Q: What does r2SCAN+rVV10 give for an inhibitor layer of tris(dimethylamino)(methyl)silane (bound by SiMe(NMe2)3 → SiC7H20N3* + ½ H2) on pristine TiN(100) (A = 1.78 nm² per cell) (remark: this method missed its lab check on layers' densities and losses; its electronic state is in doubt; this layer may not form)?
A: The reaction energy per newly adsorbed molecule as the surface density rises from 0 to 0.6 molecules/nm² is -0.92 eV.